Calculated properties

La6Zn5Bi (space group Cmmm) by r²SCAN -> average volume of lanthanum atoms by Bader partitioning 25.9 Å³, average volume of zinc atoms by Bader partitioning 27.6 Å³, average volume of bismuth atoms by Bader partitioning 39.8 Å³
Ta2NbC2 (space group C2/c) by r²SCAN -> average volume of tantalum atoms by Bader partitioning 14.4 Å³, average volume of niobium atoms by Bader partitioning 13.4 Å³, average volume of carbon atoms by Bader partitioning 11.3 Å³
CoAs (space group P63/mmc) by r²SCAN -> average volume of cobalt atoms by Bader partitioning 10.6 Å³, average volume of arsenic atoms by Bader partitioning 16.5 Å³
TiTaSbO6 (space group P-1) by r²SCAN -> average volume of titanium atoms by Bader partitioning 7.0 Å³, average volume of tantalum atoms by Bader partitioning 9.1 Å³, average volume of antimony atoms by Bader partitioning 18.0 Å³, average volume of oxygen atoms by Bader partitioning 12.7 Å³
Fe2Ni2Ga (space group R-3m) by r²SCAN -> average volume of iron atoms by Bader partitioning 11.1 Å³, average volume of nickel atoms by Bader partitioning 12.0 Å³, average volume of gallium atoms by Bader partitioning 12.1 Å³
Rh7Sn (space group Fm-3m) by r²SCAN -> average volume of rhodium atoms by Bader partitioning 14.5 Å³, average volume of tin atoms by Bader partitioning 13.4 Å³
ScNbC (space group Pmmn) by r²SCAN -> average volume of scandium atoms by Bader partitioning 13.5 Å³, average volume of niobium atoms by Bader partitioning 19.4 Å³, average volume of carbon atoms by Bader partitioning 14.2 Å³
Mg2IrSi2 (space group C2/m) by r²SCAN -> average volume of magnesium atoms by Bader partitioning 6.2 Å³, average volume of iridium atoms by Bader partitioning 28.9 Å³, average volume of silicon atoms by Bader partitioning 21.3 Å³
U4CoGa12 (space group Im-3m) by r²SCAN -> average volume of uranium atoms by Bader partitioning 21.3 Å³, average volume of cobalt atoms by Bader partitioning 14.4 Å³, average volume of gallium atoms by Bader partitioning 17.8 Å³
CeRuIn2 (space group Cmcm) by r²SCAN -> average volume of cerium atoms by Bader partitioning 22.0 Å³, average volume of ruthenium atoms by Bader partitioning 22.1 Å³, average volume of indium atoms by Bader partitioning 22.9 Å³
Y2S3 (space group R-3c) by r2SCAN+rVV10 -> average volume of yttrium atoms by Bader partitioning 14.7 Å³, average volume of sulfur atoms by Bader partitioning 32.1 Å³
PtZnBi (space group F-43m) by r²SCAN -> average volume of platinum atoms by Bader partitioning 24.4 Å³, average volume of zinc atoms by Bader partitioning 15.1 Å³, average volume of bismuth atoms by Bader partitioning 24.7 Å³